a free-standing (100) film of 4 cation layers cut from polar orthorhombic (Pca21) Hf0.5Zr0.5O2, polar axis c, Hf and Zr in alternate planes, in-plane lattice relaxed, with areas as cut, bare, faces named by its polarization as cut
functional: r2SCAN+rVV10
remark: not checked against measurements; the film left that phase as it relaxed, and what it became depends on the search
lower principal in-plane strain from the bulk's lattice (positive if tensile): -6.71 %
higher principal in-plane strain from the bulk's lattice (positive if tensile): 7.89 %
energy gained by relaxing the in-plane lattice: 195.0 meV per cation

a free-standing (011) film of 8 cation layers cut from polar orthorhombic (Pca21) ZrO2, polar axis c, in-plane lattice relaxed, with areas as cut, with 1 × (OH⁻ added on the positive face and H⁺ added on the negative face) per 38 Å² cell
functional: r2SCAN+rVV10
remark: not checked against measurements
lower principal in-plane strain from the bulk's lattice (positive if tensile): -2.36 %
higher principal in-plane strain from the bulk's lattice (positive if tensile): 0.66 %
energy gained by relaxing the in-plane lattice: 12.5 meV per cation